| Compound | Symmetry | Theory | Theoretical band gap [eV] |
|---|---|---|---|
| AuBr | P42/ncm | r2SCAN+rVV10 | 1.81 |